Simulation summary

benzene adsorbed on fluorinated α-Al2O3(0001), with 15.3 bridging F per nm² (coverage 0.73 per nm², intact) was studied in r²SCAN+rVV10, where its closest-contact distance between adsorbate C and surface Al atoms not bonded to each other equals 3.71 Å.